formula, system, functional, remark, result
an isolated pair of neutral N and Mo atoms, "lowest electronic state found, relative to the separate atoms", scalar-relativistic MP2, not checked against measurements, interatomic potential at 0.7 Å 199.4 eV; interatomic potential at 0.8 Å 110.6 eV; interatomic potential at 0.9 Å 60.17 eV; interatomic potential at 1 Å 31.37 eV; interatomic potential at 1.1 Å 14.84 eV; interatomic potential at 1.2 Å 5.148 eV
two-atom system of uncharged Tc and Pb in free space, "most stable electronic state found, E = 0 for the dissociated atoms", scalar-relativistic Hartree-Fock, not checked against measurements, interatomic potential at 0.9 Å 472.0 eV; interatomic potential at 1 Å 300.5 eV
an isolated pair of neutral Se and Y atoms, "lowest electronic state found, relative to the separate atoms", scalar-relativistic r2SCAN, not checked against measurements, interatomic potential at 0.3 Å 8440.7 eV; interatomic potential at 0.35 Å 5702.9 eV; interatomic potential at 0.4 Å 3944.4 eV; interatomic potential at 0.45 Å 2833.5 eV; interatomic potential at 0.5 Å 2108.2 eV; interatomic potential at 0.6 Å 1133.5 eV
an isolated pair of neutral S and Ni atoms, "lowest electronic state found, relative to the separate atoms", scalar-relativistic MP2, not checked against measurements, interatomic potential at 0.5 Å 857.6 eV; interatomic potential at 0.7 Å 272.3 eV; interatomic potential at 0.8 Å 151.5 eV; interatomic potential at 0.9 Å 87.45 eV; interatomic potential at 1 Å 52.13 eV; interatomic potential at 1.1 Å 31.09 eV
two-atom system of uncharged Rb and Cs in free space, "most stable electronic state found, E = 0 for the dissociated atoms", scalar-relativistic CCSD(T), not checked against measurements, interatomic potential at 0.9 Å 404.0 eV; interatomic potential at 1 Å 275.1 eV; interatomic potential at 1.1 Å 193.7 eV; interatomic potential at 1.2 Å 138.7 eV; interatomic potential at 1.3 Å 100.1 eV; interatomic potential at 1.4 Å 73.36 eV
two-atom system of uncharged C and Mg in free space, "most stable electronic state found, E = 0 for the dissociated atoms", scalar-relativistic ωB97M-V, not checked against measurements, interatomic potential at 0.7 Å 77.00 eV; interatomic potential at 0.8 Å 49.77 eV; interatomic potential at 0.9 Å 33.84 eV; interatomic potential at 1 Å 23.74 eV; interatomic potential at 1.1 Å 16.80 eV; interatomic potential at 1.2 Å 11.75 eV
two-atom system of uncharged Li and N in free space, "most stable electronic state found, E = 0 for the dissociated atoms", scalar-relativistic Hartree-Fock, not checked against measurements, interatomic potential at 0.05 Å 4507.0 eV; interatomic potential at 0.07 Å 2909.7 eV; interatomic potential at 0.1 Å 1777.3 eV; interatomic potential at 0.125 Å 1279.1 eV; interatomic potential at 0.15 Å 960.4 eV; interatomic potential at 0.2 Å 581.4 eV
an isolated pair of neutral Cu and Cd atoms, "lowest electronic state found, relative to the separate atoms", scalar-relativistic ωB97M-V, not checked against measurements, interatomic potential at 1.3 Å 40.97 eV; interatomic potential at 1.4 Å 26.06 eV; interatomic potential at 1.5 Å 16.52 eV; interatomic potential at 1.6 Å 10.37 eV; interatomic potential at 1.8 Å 3.786 eV; interatomic potential at 2 Å 1.016 eV
two-atom system of uncharged He and Bi in free space, "most stable electronic state found, E = 0 for the dissociated atoms", scalar-relativistic Hartree-Fock, "not checked against measurements; lacks spin-orbit coupling, which matters here", interatomic potential at 1.2 Å 14.17 eV; interatomic potential at 1.3 Å 9.957 eV; interatomic potential at 1.4 Å 7.232 eV; interatomic potential at 1.5 Å 5.457 eV; interatomic potential at 1.6 Å 4.293 eV; interatomic potential at 1.8 Å 3.013 eV
two-atom system of uncharged P and Cs in free space, "most stable electronic state found, E = 0 for the dissociated atoms", scalar-relativistic MP2, not checked against measurements, interatomic potential at 1.6 Å 15.87 eV; interatomic potential at 1.8 Å 6.820 eV; interatomic potential at 2 Å 2.862 eV; interatomic potential at 2.2 Å 1.181 eV; interatomic potential at 2.4 Å 0.506 eV; interatomic potential at 2.6 Å -0.338 eV
two-atom system of uncharged As and Au in free space, "most stable electronic state found, E = 0 for the dissociated atoms", scalar-relativistic CCSD(T), not checked against measurements, interatomic potential at 1.8 Å 2.374 eV; interatomic potential at 2 Å -0.942 eV; interatomic potential at 2.2 Å -2.010 eV
two-atom system of uncharged K and Ir in free space, "most stable electronic state found, E = 0 for the dissociated atoms", scalar-relativistic MP2, not checked against measurements, interatomic potential at 0.9 Å 225.0 eV
two-atom system of uncharged Ti and Sr in free space, "most stable electronic state found, E = 0 for the dissociated atoms", scalar-relativistic r2SCAN, not checked against measurements, interatomic potential at 0.6 Å 836.1 eV; interatomic potential at 0.7 Å 511.6 eV; interatomic potential at 0.8 Å 319.1 eV
two-atom system of uncharged Ag and I in free space, "most stable electronic state found, E = 0 for the dissociated atoms", scalar-relativistic LDA, not checked against measurements, interatomic potential at 0.8 Å 691.0 eV; interatomic potential at 0.9 Å 439.4 eV; interatomic potential at 1 Å 277.7 eV; interatomic potential at 1.1 Å 174.7 eV; interatomic potential at 1.2 Å 110.0 eV; interatomic potential at 1.3 Å 69.47 eV
an isolated pair of neutral K and Hg atoms, "lowest electronic state found, relative to the separate atoms", scalar-relativistic MP2, not checked against measurements, interatomic potential at 1.6 Å 18.39 eV; interatomic potential at 1.8 Å 9.865 eV; interatomic potential at 2 Å 5.471 eV; interatomic potential at 2.2 Å 2.994 eV; interatomic potential at 2.4 Å 1.611 eV; interatomic potential at 2.6 Å 0.836 eV
two-atom system of uncharged Si and Pt in free space, "most stable electronic state found, E = 0 for the dissociated atoms", scalar-relativistic LDA, "not checked against measurements; lacks spin-orbit coupling, which matters here", interatomic potential at 0.9 Å 191.0 eV; interatomic potential at 1 Å 117.1 eV; interatomic potential at 1.1 Å 70.94 eV; interatomic potential at 1.2 Å 41.79 eV; interatomic potential at 1.3 Å 23.22 eV; interatomic potential at 1.4 Å 11.41 eV
two-atom system of uncharged Cu and Os in free space, "most stable electronic state found, E = 0 for the dissociated atoms", scalar-relativistic ωB97M-V, "not checked against measurements; lacks spin-orbit coupling, which matters here", interatomic potential at 1.6 Å 8.532 eV; interatomic potential at 1.8 Å 2.343 eV; interatomic potential at 2 Å -0.290 eV; interatomic potential at 2.2 Å -1.276 eV
two-atom system of uncharged Ne and Ag in free space, "most stable electronic state found, E = 0 for the dissociated atoms", scalar-relativistic PBE0, not checked against measurements, interatomic potential at 1.1 Å 50.85 eV; interatomic potential at 1.2 Å 32.45 eV; interatomic potential at 1.3 Å 20.69 eV; interatomic potential at 1.4 Å 13.26 eV; interatomic potential at 1.5 Å 8.565 eV; interatomic potential at 1.6 Å 5.596 eV
two-atom system of uncharged Ca and Pd in free space, "most stable electronic state found, E = 0 for the dissociated atoms", scalar-relativistic Hartree-Fock, not checked against measurements, interatomic potential at 0.25 Å 9583.6 eV; interatomic potential at 0.3 Å 6403.3 eV; interatomic potential at 0.35 Å 4321.4 eV; interatomic potential at 0.4 Å 3017.0 eV; interatomic potential at 0.45 Å 2178.8 eV; interatomic potential at 0.5 Å 1612.0 eV
an isolated pair of neutral F and Co atoms, "lowest electronic state found, relative to the separate atoms", scalar-relativistic LDA, not checked against measurements, interatomic potential at 0.125 Å 11654.4 eV; interatomic potential at 0.15 Å 8409.9 eV; interatomic potential at 0.2 Å 4763.5 eV; interatomic potential at 0.25 Å 2956.9 eV; interatomic potential at 0.3 Å 1975.2 eV; interatomic potential at 0.35 Å 1377.5 eV
an isolated pair of neutral Y and Au atoms, "lowest electronic state found, relative to the separate atoms", scalar-relativistic ωB97M-V, not checked against measurements, interatomic potential at 1.4 Å 41.17 eV; interatomic potential at 1.5 Å 26.37 eV; interatomic potential at 1.6 Å 16.67 eV; interatomic potential at 1.8 Å 5.867 eV; interatomic potential at 2 Å 0.812 eV; interatomic potential at 2.2 Å -1.513 eV
two-atom system of uncharged Ne and Br in free space, "most stable electronic state found, E = 0 for the dissociated atoms", scalar-relativistic LDA, not checked against measurements, interatomic potential at 0.45 Å 966.7 eV; interatomic potential at 0.5 Å 719.2 eV; interatomic potential at 0.6 Å 420.8 eV; interatomic potential at 0.7 Å 249.1 eV; interatomic potential at 0.8 Å 146.9 eV; interatomic potential at 0.9 Å 88.22 eV
two-atom system of uncharged F and K in free space, "most stable electronic state found, E = 0 for the dissociated atoms", scalar-relativistic MP2, not checked against measurements, interatomic potential at 1.5 Å 0.335 eV; interatomic potential at 1.6 Å -1.826 eV; interatomic potential at 1.8 Å -4.234 eV
an isolated pair of neutral As and Bi atoms, "lowest electronic state found, relative to the separate atoms", scalar-relativistic ωB97M-V, "not checked against measurements; lacks spin-orbit coupling, which matters here", interatomic potential at 1.8 Å 4.332 eV; interatomic potential at 2 Å -0.619 eV; interatomic potential at 2.2 Å -2.358 eV
an isolated pair of neutral C and Ir atoms, "lowest electronic state found, relative to the separate atoms", scalar-relativistic Hartree-Fock, "not checked against measurements; lacks spin-orbit coupling, which matters here", interatomic potential at 1.4 Å 0.045 eV
an isolated pair of neutral Tc and Ir atoms, "lowest electronic state found, relative to the separate atoms", scalar-relativistic ωB97M-V, "not checked against measurements; lacks spin-orbit coupling, which matters here", interatomic potential at 1.8 Å 0.010 eV; interatomic potential at 2 Å -1.828 eV
two-atom system of uncharged Li and Hf in free space, "most stable electronic state found, E = 0 for the dissociated atoms", scalar-relativistic r2SCAN, "not checked against measurements; lacks spin-orbit coupling, which matters here", interatomic potential at 0.7 Å 121.5 eV; interatomic potential at 0.8 Å 76.44 eV; interatomic potential at 0.9 Å 48.97 eV; interatomic potential at 1 Å 31.58 eV; interatomic potential at 1.1 Å 20.50 eV; interatomic potential at 1.2 Å 13.47 eV
two-atom system of uncharged C and Zr in free space, "most stable electronic state found, E = 0 for the dissociated atoms", scalar-relativistic ωB97M-V, not checked against measurements, interatomic potential at 1.5 Å -3.574 eV
two-atom system of uncharged Nb and Sn in free space, "most stable electronic state found, E = 0 for the dissociated atoms", scalar-relativistic Hartree-Fock, not checked against measurements, interatomic potential at 2.4 Å 0.348 eV
two-atom system of uncharged Br and I in free space, "most stable electronic state found, E = 0 for the dissociated atoms", scalar-relativistic LDA, not checked against measurements, interatomic potential at 1.3 Å 67.44 eV; interatomic potential at 1.4 Å 44.64 eV; interatomic potential at 1.5 Å 28.82 eV; interatomic potential at 1.6 Å 17.92 eV; interatomic potential at 1.8 Å 5.414 eV; interatomic potential at 2 Å -0.152 eV
two-atom system of uncharged Y and Tl in free space, "most stable electronic state found, E = 0 for the dissociated atoms", scalar-relativistic Hartree-Fock, "not checked against measurements; lacks spin-orbit coupling, which matters here", interatomic potential at 1.8 Å 14.73 eV; interatomic potential at 2 Å 7.452 eV; interatomic potential at 2.2 Å 3.505 eV; interatomic potential at 2.4 Å 1.334 eV; interatomic potential at 2.6 Å 0.171 eV
an isolated pair of neutral Ar and Ta atoms, "lowest electronic state found, relative to the separate atoms", scalar-relativistic ωB97M-V, "not checked against measurements; lacks spin-orbit coupling, which matters here", interatomic potential at 1 Å 143.1 eV; interatomic potential at 1.1 Å 94.75 eV; interatomic potential at 1.2 Å 63.45 eV; interatomic potential at 1.3 Å 42.89 eV; interatomic potential at 1.4 Å 29.24 eV; interatomic potential at 1.5 Å 19.99 eV